DFT results

Task: estimate the r2SCAN result for Sr₂Ge₃O₈ in P2₁/c, monoclinic.
Answer: germanium 4s occupation number per atom 0.5, centre of gravity of the occupied Ge 4s states with respect to the top of the valence band -7.05 eV, germanium 4p occupation number per atom 1.0, centre of gravity of the occupied Ge 4p states with respect to the top of the valence band -3.94 eV, oxygen 2p occupation number per atom 5.1 and centre of gravity of the occupied O 2p states with respect to the top of the valence band -2.15 eV

Q: What does r2SCAN+rVV10 give for GaNb2Te4 in C2/m?
A: The Fermi-level density of states g(E_F) in the presence of SOC is 0.37 per eV per atom.

Task: estimate the r2SCAN result for Zn₆HfSc in Amm2, orthorhombic.
Answer: small-sphere absorption in water over the 400–700 nm range 17 μm²/μm³ and small-sphere absorption in water over the 700–1350 nm range 5.5 μm²/μm³

Task: estimate the r2SCAN+U result for beta-nickel pyroarsenate.
Answer: hole effective mass m_h* at 30° from the (001) normal 6.6 m_e, hole effective mass along the b axis 7.0 m_e and valence-band hole effective mass at an angle of 30° to a 9.9 m_e

Q: What does r2SCAN give for OsYB₄ in Pbam, orthorhombic?
A: The imaginary part of the interband dielectric function at 0.5 eV is 33, the imaginary part of the interband dielectric function at 0.75 eV is 23, the imaginary part of the interband dielectric function at 1 eV is 18, the imaginary part of the interband dielectric function at 1.25 eV is 17, the imaginary part of the interband dielectric function at 1.5 eV is 14 and the imaginary part of the interband dielectric function at 2 eV is 11.

Task: estimate the r2SCAN result for AgSiF₅ in C2/c, monoclinic.
Answer: bulk modulus K 42 GPa

Task: estimate the r2SCAN result for Mn₃MoW₂B₄ in Amm2, orthorhombic.
Answer: boron 2p occupation number per atom 2.6 and B 2p-band center vs. E_F (occupied states) -4.81 eV

Q: What does HSE06 give for IrCoO₄ in Cmmm, orthorhombic?
A: The calculated E_g (direct) is 0.79 eV.